formula & system & functional & remark & C 1s BE (vs. E$_{vac}$ of the adsorbate-free surface, one-point calibration to experiment) [eV] \\
\hline
clean monoclinic HfO$_2$(001) surface & C atom (in C4H10AlO; bonded to 3 H and C; one of 2 alike) of reacted AlMe2(OiPr) (split into C4H10AlO (on Hf and O) and CH3 (on Hf)), at a coverage of 0.95/nm² & PBEsol ΔSCF on r2SCAN+rVV10 geometries & its lab check passed, but had no case like this; the surface is metastable, as it has a lower form; other products may be lower & 290.30 \\